Simulation summary

Sr3In2O5Se (space group #123); LDA; volume 16.8 Å3/atom